First-principles data

DD-RSH-CAM gives a B-for-Ti substitution in tetragonal BaO3Ti (remark: the perfect host is probably unstable at 0 K; this charge state isn't settled) a shortest B–O bond length, q = +1 of 1.37 Å and an off-center distance of the B dopant, charge state +1 of 0.98 Å.